crystal & symmetry & theory & remark & result \\
\hline
Ga6NP4As & P3m1 & GFN1-xTB (tight binding) & - & lowest ω_opt(Γ) (< 0 if imaginary) 37.67 cm^-1 \\
CuMn3Ag2 & Pm & PET-OMat-S (machine-learned potential) & doubtful & lowest ω_opt(Γ) (< 0 if imaginary) 85.98 cm^-1 \\
MgHg4S3Te2 & R3m & PET-OMat-S (machine-learned potential) & - & lowest ω_opt(Γ) (< 0 if imaginary) 15.71 cm^-1 \\
La2Ir4GaSn3 & P-4m2 & DFT-PBEsol & - & lowest ω_opt(Γ) (< 0 if imaginary) 33.67 cm^-1 \\
Rh7Ag & Fm-3m & BEEF-vdW & - & lowest ω_opt(Γ) (< 0 if imaginary) 86.85 cm^-1 \\
CoCu11 & C2/m & PET-OMat-S (machine-learned potential) & - & lowest ω_opt(Γ) (< 0 if imaginary) 116.4 cm^-1 \\
4H-Ge & - & BLYP & - & lowest ω_opt(Γ) (< 0 if imaginary) 47.51 cm^-1 \\
Ni2CuSn4 & R-3m & MACE-MPA-0 (machine-learned potential) & - & lowest ω_opt(Γ) (< 0 if imaginary) 66.52 cm^-1 \\
CaCo2Sn7 & I4/mmm & DFT-PBEsol & - & lowest ω_opt(Γ) (< 0 if imaginary) 44.57 cm^-1 \\
ScTi2MnO6 & R3 & SevenNet-l3i5 (machine-learned potential) & - & lowest ω_opt(Γ) (< 0 if imaginary) 143.9 cm^-1 \\
AlW5 & C2/m & PET-OMAD-S (machine-learned potential) & - & lowest ω_opt(Γ) (< 0 if imaginary) 113.3 cm^-1 \\
Ru6Al5Ge & Cmmm & PET-MAD-S 1.6 (machine-learned potential) & - & lowest ω_opt(Γ) (< 0 if imaginary) 131.1 cm^-1 \\
Ag2NiAl4 & R-3m & DFT-HSE06 & - & lowest ω_opt(Γ) (< 0 if imaginary) 48.16 cm^-1 \\
C16H12N2O8PtS4 & P-1 & rVV10 & - & lowest ω_opt(Γ) (< 0 if imaginary) 54.02 cm^-1 \\
C12H14Cl2P2O8 & P-1 & rVV10 & - & lowest ω_opt(Γ) (< 0 if imaginary) 33.63 cm^-1 \\
Sc2Sn2O7 & Fd-3m & SevenNet-l3i5 (machine-learned potential) & - & lowest ω_opt(Γ) (< 0 if imaginary) -81.07 cm^-1 \\
ThCr2Si2-type BaPd2As2 & I4/mmm & DFT-r2SCAN & - & lowest ω_opt(Γ) (< 0 if imaginary) -37.72 cm^-1 \\
Sc2BiS & R-3m & DFT-HSE06 & - & lowest ω_opt(Γ) (< 0 if imaginary) 139.5 cm^-1 \\
Mg3AsCl3 & Pm & PET-OMAD-S (machine-learned potential) & - & lowest ω_opt(Γ) (< 0 if imaginary) 52.44 cm^-1 \\
LaNiRuGe2 & I-4m2 & DFT-PBEsol & - & lowest ω_opt(Γ) (< 0 if imaginary) 122.9 cm^-1 \\
HfTaGe & I4/mmm & DFT-HSE06 & - & lowest ω_opt(Γ) (< 0 if imaginary) 96.46 cm^-1 \\
CaPbTeO6 & P312 & DFT-PBEsol & - & lowest ω_opt(Γ) (< 0 if imaginary) 79.16 cm^-1; average electronic part of the relative permittivity 4.118; zero-frequency electronic refractive index (directional average) 2.029 \\
AgPtIn3 & P2/m & PET-OMat-S (machine-learned potential) & - & lowest ω_opt(Γ) (< 0 if imaginary) 29.42 cm^-1 \\
ZrMnPd6 & P4/mmm & DFT-PBEsol & - & lowest ω_opt(Γ) (< 0 if imaginary) 105.3 cm^-1 \\
Rh5Cu3 & Cmmm & DFT-HSE06 & - & lowest ω_opt(Γ) (< 0 if imaginary) 100.3 cm^-1 \\
BaTi2TlO6 & Cm & SevenNet-l3i5 (machine-learned potential) & - & lowest ω_opt(Γ) (< 0 if imaginary) 56.94 cm^-1 \\
Hg2ZnS3 & P-3m1 & PET-OMAD-S (machine-learned potential) & - & lowest ω_opt(Γ) (< 0 if imaginary) -101.0 cm^-1 \\
V2Al & I4/mmm & HSEsol & - & lowest ω_opt(Γ) (< 0 if imaginary) 289.5 cm^-1 \\
Cd3Hg2ZnTe6 & P3m1 & DFT-PBEsol & - & lowest ω_opt(Γ) (< 0 if imaginary) 17.05 cm^-1 \\
SrRu2SiP & I4mm & PET-OMat-S (machine-learned potential) & - & lowest ω_opt(Γ) (< 0 if imaginary) 116.8 cm^-1 \\
Ga4B3N6Sb & R3m & PET-OMat-S (machine-learned potential) & - & lowest ω_opt(Γ) (< 0 if imaginary) 40.72 cm^-1 \\
ordered Sn0.75Si0.25O2 & C222 & rigid-ion Morse (force field) & - & lowest ω_opt(Γ) (< 0 if imaginary) 119.5 cm^-1 \\